Calculated properties

Nb4N3 (space group I4/mmm, tetragonal), Os interstitial by r2SCAN (remark: not checked against measurements) -> solution energy (against bulk Os) 6.29 eV
elemental tantalum (Ta) (space group Im-3m, cubic), Zn interstitial by r2SCAN (remark: not checked against measurements) -> solution energy (against bulk Zn) 3.71 eV
niobium subnitride (Nb2N) (space group P-31m, trigonal), Au on the Nb site by optB86b-vdW on r2SCAN geometries (remark: not checked against measurements) -> solution energy (against bulk Au and bulk Nb) 3.19 eV
ScAl (space group Pm-3m, cubic), Si on the Al site by PBEsol on r2SCAN geometries (remark: not checked against measurements) -> solution energy (against bulk Si and bulk Al) -0.13 eV
vanadium aluminium carbide (V2AlC) (space group P63/mmc, hexagonal), Sn on the Al site by r2SCAN (remark: not checked against measurements) -> solution energy (against bulk Sn and bulk Al) 0.60 eV
titanium disilicide (TiSi2) (space group Fddd, orthorhombic), Sc on the Si site by PBEsol on r2SCAN geometries (remark: not checked against measurements) -> solution energy (against bulk Sc and bulk Si) 1.38 eV
hafnium metal (Hf) (space group P63/mmc, hexagonal), Ir interstitial by optB86b-vdW on r2SCAN geometries (remark: not checked against measurements) -> solution energy (against bulk Ir) 1.10 eV
niobium disilicide (NbSi2) (space group P6222, hexagonal), Al on the Nb site, element-rich limits at μ_i = μ_i(pure element) or where a vacancy formation energy reaches zero, other compounds neglected by PBEsol on r2SCAN geometries (remark: not checked against measurements) -> solution energy (Nb-rich, Al from bulk Al) 3.10 eV, solution energy (Si-rich, Al from bulk Al) 1.12 eV